Simulation summary

## gas-phase ion-pair formation e⁻ + Ti(SiMe3)Cl3 → TiCl3⁻ + SiMe3⁺ + e⁻
r2SCAN-D4//ωB97X-D3(BJ) results
remark: not checked against measurements
thermodynamic threshold (T = 0 K): 6.34 eV

## Cl⁺ fragment ion production via e⁻ + AsOCl → AsO + Cl⁺ + 2e⁻ in the gas phase
CCSD(T)//ωB97X-D3(BJ) results
remark: not checked against measurements
thermodynamic threshold (T = 0 K): 16.28 eV

## the gas-phase dissociative electron attachment e⁻ + SOF4 → SF4⁻ + O
CCSD(T)//ωB97X-D3(BJ) results
remark: not checked against measurements
thermodynamic threshold (T = 0 K): 2.22 eV

## CI⁺ + F + 2e⁻ channel in electron ionization of gaseous CFI
CCSD(T)//ωB97X-D3(BJ) results
thermodynamic threshold (T = 0 K): 13.25 eV

## the gas-phase dissociative ionization e⁻ + SnCl3(OEt) → SnCl2(OEt)⁺ + Cl + 2 e⁻
PBE0-D3(BJ)//ωB97X-D3(BJ) results
remark: not checked against measurements
thermodynamic threshold (T = 0 K): 11.72 eV

## the gas-phase ion-pair formation e⁻ + SbH2(tBu) → SbH2⁻ + tBu⁺ + e⁻
r2SCAN-D4//ωB97X-D3(BJ) results
remark: not checked against measurements
thermodynamic threshold (T = 0 K): 7.27 eV

## gas-phase electron-impact dissociative ionization LaS + e⁻ → S⁺ + La + 2e⁻
CCSD(T)//ωB97X-D3(BJ) results
remark: not checked against measurements; includes a large, rough spin-orbit shift; spin-contaminated; an atom's spin-orbit lowering may be too small
thermodynamic threshold (T = 0 K): 15.95 eV

## gas-phase dissociative ionization e⁻ + Ga(O)Me → GaMe⁺ + O + 2 e⁻
r2SCAN-D4//ωB97X-D3(BJ) results
remark: not checked against measurements
thermodynamic threshold (T = 0 K): 12.31 eV